Computed values

Compound  Space group  System  Functional  Remark  Result
SiClF2* → SiClF* + F* on Co/Si-terminated CoSi(100)  -  -  harmonic transition-state theory on optB88-vdW//rev-vdW-DF2  the same calculation in rev-vdW-DF2 missed its lab check on barriers; no saddle was found on the path  log10 of the rate constant of the forward reaction in s⁻¹ at 200 °C 6.0; log10 of the rate constant of the forward reaction in s⁻¹ at 300 °C 7.3; log10 of the rate constant of the forward reaction in s⁻¹ at 400 °C 8.3
Mo(110) with 3.6 F atoms per nm² coadsorbed with a pre-existing (2×1) half monolayer of O in three-fold hollow sites  -  removal of one surface atom as MoO2F2(g), 1.12 nm² supercell  rev-vdW-DF2//r2SCAN+rVV10  not checked against measurements; an upper bound  ΔE_rem (minimum over sites found, any ligands supplied by the surface) 6.73 eV
•N≡Ga3 center near the SiO2 interface with polar Al0.25Ga0.75N surfaces  -  0.9 Å into the Al0.25Ga0.75N from interface 2, the N face, (000-1), of Al0.25Ga0.75N against SiO2, total charge +1, reaction: N-H + H on an anion → bare N + H2  DFT-r2SCAN  one path at one site in one model; not checked against measurements  initial state energy (EIS) with respect to the isolated neutral DB, gaseous H2 and a hole at the Al0.25Ga0.75N valence band edge -5.07 eV
two-atom system of uncharged Ne and S in free space  -  lowest-energy spin-unrestricted solution found  scalar-relativistic r2SCAN  -  net number of unpaired spins at a separation of 0.1 Å 2; net number of unpaired spins at a separation of 0.125 Å 2; net number of unpaired spins at a separation of 0.15 Å 2; net number of unpaired spins at a separation of 0.2 Å 2; net number of unpaired spins at a separation of 0.25 Å 2; net number of unpaired spins at a separation of 0.3 Å 2
wurtzite Al0.75Sc0.25N with B on 8.33% of the cation sites  -  (0001) film at +1% biaxial strain, one quasi-random Al32Sc12B4N48 cell  r2SCAN+rVV10  the same calculation in HSE06 missed its lab check  computed bandgap (counting any defect levels) 2.44 eV
hydroxylated m-HfO2(-111) (2.3 terminal OH and 2.3 μ-OH per nm²)  -  band of the skeletal bend at CH bonded to two C (mixed with the skeletal bend at C bonded to two C and N; the 2nd highest in wavenumber of 3 such; 2 modes per cell) at the reacting site after the step OH* + aniline → NHPh* + H2O, 1.3 nm² surface cell  rev-vdW-DF2  not checked against measurements; the product may have lower forms  out-of-plane IR intensity per cell 0.7 km/mol
V_O near the interface of m-HfO2 (001) over amorphous SiO2  -  6.2 Å deep in the a-SiO2 layer measured from interface 2, bonded to 2 Si  HISS  one site in one model; shallow levels aren't counted; includes a wider rearrangement of the stack  lowest-formation-energy charge state at the VBM of monoclinic HfO2 2 e; lowest-formation-energy charge state for EF at the conduction band edge of m-HfO2 0.00 e
a-SiO2 (4.1 OH/nm²)  -  reaction [C2H3O2]* + Ru(acac)3 → acac* + [C2H3O2]Ru(acac)2 (Ru(acac)3 = tris(acetylacetonato)ruthenium) at a full inhibitor layer of acetic acid (bound by AcOH + OH* → C2H3O2* + H2O; 3.4 per nm²), less one molecule per cell,, surface cell area 1.45 nm²  optB88-vdW//r2SCAN+rVV10  not checked against measurements; one patch of a glass that a learned potential made; the slab has a lower form  saddle-point energy relative to the isolated reactants 0.62 eV; final-state energy with products adsorbed, relative to reactants at infinite separation 0.02 eV; ΔEr for non-interacting reactants going to non-interacting products 1.00 eV
gas-phase reaction SeH(NHtBu) → Se + tBuNH2  -  -  PBE0-D3(BJ)  -  imaginary frequency of the transition state (absolute value) 1526 cm-1; TS Se-H bond distance (cleaving bond) 1.573 Å; TS Se-N bond distance (cleaving bond) 1.997 Å; d(N-H) of the forming bond in the transition state 1.410 Å
[PdCl4]²⁻(aq)  -  singlet, square-planar structure  B3LYP-D4/C-PCM with no outer waters  -  zero-point energy 10.5 kJ/mol; harmonic frequency of the symmetric palladium–ligand stretching mode 274 cm-1; coordination number of Pd 4
cubic InP  F-43m  coherent twin boundary with (111) as the twin plane, rotational twin, 2% biaxial compressive strain in-plane  HSE06 on r2SCAN geometries  not checked against measurements  planar fault energy 4.9 mJ/m²
4H-SiC  P63mc  O on C's site next to O on C's site, 4H polytype, charge +1, spin 1/2, on the hexagonal site of C and the hexagonal site of C, about C1 symmetry, nucleus: Si with 3 C at 1.87 to 1.88 Å, with the most spin  DD-PBE0 on HSE06 geometries  this charge is never the stable one  spin density integrated over the atom's Voronoi cell 0.369 electrons